DFT results

Formula & Space group & System & Theory & Average nearest-neighbour interatomic distance [angstrom] & Film thickness measured between the outermost atomic centers [angstrom] & Minimum nearest-neighbour distance [angstrom] \\
\hline
(10$\bar{1}$0) Ni$_{3}$Pd surface & R$\bar{3}$m, rhombohedral & slab thickness = 3.7 Å & PBEsol & 2.400 & 2.883 & 2.336 \\
ZrNb2C2 & Immm & (100) surface, 4.8 Å film & r2SCAN & 2.152 & 3.170 & 2.124 \\
CoNi4 & I4/m & (001) surface, 3.5 Å film & r2SCAN & 2.374 & 1.667 & 2.371 \\
(11$\bar{2}$0) PdBaO$_{3}$ surface & P6$_{3}$mc, hexagonal & slab thickness = 5.7 Å & HSE06 & 2.110 & 4.901 & 1.956 \\